Computed values

Randomly distributed substitutional Cl on Rh sites in Rh (elemental rhodium) (Fm-3m) (2.9 per 100 lattice sites) was studied in GGA-PBEsol, where its r.m.s. atomic displacement √⟨u²⟩ relative to the lattice sites equals 0.09 Å and its greatest principal strain in any simulation cell with respect to the perfect crystal of equal volume, uncertain by ≤2 points equals 0.1 %.